According to r²SCAN+rVV10, orthorhombic AlNaRb2Sb2 (Ibam, orthorhombic) has an electrons per atom (filled shells, Rb 4p) of 6.0, a band centre from the valence band top (filled shells, Rb 4p) of -12.00 eV, an electrons per atom (filled shells, Al 3p) of 2.0, an electrons per atom (filled shells, Sb 5s) of 1.6, a band centre from the valence band top (filled shells, Sb 5s) of -8.30 eV and an electrons per atom (filled shells, Sb 5p) of 4.3.
According to r²SCAN+rVV10, Ba6GaSb2 (P-62m) has a formation energy of -0.84 eV/atom.
According to r2SCAN, Sr2ZnIn2 (Amm2) has a permittivity at 633 nm (ε1) of -5.2 and a permittivity at 633 nm (ε2) of 9.4.
According to r²SCAN + spin-orbit coupling, trigonal CdNaRbSe2 (P3m1, trigonal) has a valence spin splitting of 0.00 meV and a conduction spin splitting of 0.00 meV.